Calculated properties

Crystal, Symmetry, Functional, Result
cobalt nickel palladium arsenide (CoNiPd2As2), Ibam, r²SCAN, G 31.0 GPa; Young modulus 87.5 GPa; Poisson's ratio ν 0.41; ρ_calc 9.57 g cm⁻³; K 164 GPa; universal anisotropic index 0.97
palladium germanide (PdGe2), Fm-3m, r²SCAN, average Bader volume of Pd 18.5 Å3; average Bader volume of Ge 17.9 Å3
PrPdIn2, I4mm, r²SCAN, Drude plasma frequency 1.29 eV; rms Fermi velocity ⟨v_F²⟩^(1/2) 1.87 ×10⁵ m/s; ρλ 60.1 ×10⁻¹⁶ Ω m²; lowest Drude plasma frequency 1.21 eV; Drude plasma energy (maximum over directions) 1.45 eV; resistivity–mean free path product along the best axis 50.5 ×10⁻¹⁶ Ω m²
magnesium manganese protactinium oxide (MgMnPa2O8), C2, r²SCAN, magnitude of the Mn spin magnetic moment with spin-orbit coupling 2.50 μ_B
Ra2EuTeO6, Fm-3m, r²SCAN, solar absorptance of an opaque sample 87 %; fraction of daylight transmitted by a 10-nm-thick film 94 %; average interband ε₂ between 800 and 2500 nm 3.4
C12H14MoO3Si, P-1, r2SCAN+rVV10, number of electrons in occupied 2p states per C atom 2.9; C 2p-band center vs. VBM (occupied states) -4.87 eV; number of electrons in occupied 2p states per O atom 4.5; O 2p-band center vs. VBM (occupied states) -5.88 eV
thallium titanium chloride (Tl5Ti2Cl12), C2, r2SCAN+U+rVV10, calculated band gap Eg 0.56 eV
iron vanadium chloride (FeVCl6), C2/c, HSE06, calculated Eg^dir 2.48 eV